We ran r²SCAN on Na3NpO4(OH)2 in Fdd2 and found that its mean atoms-in-molecules (AIM) charge on Na is 0.89 e, its mean atoms-in-molecules (AIM) charge on Np is 2.93 e, its mean atoms-in-molecules (AIM) charge on O is -1.13 e and its mean atoms-in-molecules (AIM) charge on H is 0.58 e.
We ran r²SCAN on CuAm3GeS7 in P63, hexagonal and found that its Cu-3d N(E_F) per eV per Cu atom is 0.059, its Am-6d N(E_F) per eV per Am atom is 0.052, its Am-5f N(E_F) per eV per Am atom is 1.25, its Ge-4s N(E_F) per eV per Ge atom is 0.002, its Ge-4p N(E_F) per eV per Ge atom is 0.008 and its S-3p N(E_F) per eV per S atom is 0.14.